We ran r2SCAN+rVV10 shifted to the HSE06 gap on HoSI (Pmmn) (remark: 4f levels left out) and found that its onset of direct absorption at 1 per μm is 3.79 eV, its computed onset above band gap is 0.33 eV, its onset of direct absorption at 10 per μm is 3.99 eV, its direct absorption at 589 nm is 0.00 per μm and its efficiency of an ideal solar cell 0.5 μm thick by direct absorption is 0.3 %.
We ran r2SCAN+rVV10 shifted to the HSE06 gap on C8H22N2O7 (P2_1) and found that its refractive index at 589 nm (along b) is 1.53, its refractive index at 589 nm (at 31° from c) is 1.58 and its refractive index at 589 nm (at 44° from a) is 1.60.
We ran DFT-r2SCAN on Zn9Ag2Sr3 (Immm) and found that its formation energy is -0.2 eV/atom.
We ran r2SCAN+rVV10 shifted to the HSE06 gap on CsGaUS4 (P21/m) and found that its refractive index at 589 nm (perpendicular to the ab plane) is 2.28, its refractive index at 589 nm (along a) is 2.44 and its refractive index at 589 nm (along b) is 2.50.
When Pb2KCsCl6 (R3) is calculated with r2SCAN+rVV10, the electrons per atom (filled shells, Pb 6p) is 1.3, the electrons per atom (filled shells, Cl 3p) is 5.6 and the band centre from the valence band top (filled shells, Cl 3p) is -2.37 eV.
We ran DFT-r2SCAN on PtPd8CaSr2 (R-3m) and found that its mean Bader charge (Sr) is 1.35 e, its mean Bader charge (Ca) is 1.47 e, its mean Bader charge (Pd) is -0.41 e and its mean Bader charge (Pt) is -0.87 e.
We ran DFT-r2SCAN on Fe4V (P4_2/m) and found that its nearest neighbours (Fe–Fe) is 2.47 Å and its nearest neighbours (V–Fe) is 2.47 Å.
We ran r2SCAN+rVV10 on TiK3Cl7 (Cm) and found that its nearest neighbours (Ti–Cl) is 2.32 Å and its nearest neighbours (K–Cl) is 3.04 Å.